DFT-r2SCAN run on AgMgF3 (space group Pnma) finished: 1D u_rms(Ag) at 0 K = 0.047 Å, 1D u_rms(Mg) at 0 K = 0.049 Å, 1D u_rms(F) at 0 K = 0.067 Å
DFT-r2SCAN run on CrV3Se6 (space group P-1) finished: 1D u_rms(Cr) at 0 K = 0.045 Å, 1D u_rms(V) at 0 K = 0.048 Å, 1D u_rms(Se) at 0 K = 0.042 Å
DFT-r2SCAN run on tristrontium tungstate (Sr3WO6) (space group #148) finished: 1D u_rms(Sr) at 0 K = 0.039 Å, 1D u_rms(W) at 0 K = 0.028 Å, 1D u_rms(O) at 0 K = 0.058 Å
DFT-r2SCAN run on Ba5Zn2(BO3)4F2 (space group #15) finished: 1D u_rms(Ba) at 0 K = 0.038 Å, 1D u_rms(Zn) at 0 K = 0.044 Å, 1D u_rms(B) at 0 K = 0.055 Å, 1D u_rms(O) at 0 K = 0.064 Å, 1D u_rms(F) at 0 K = 0.067 Å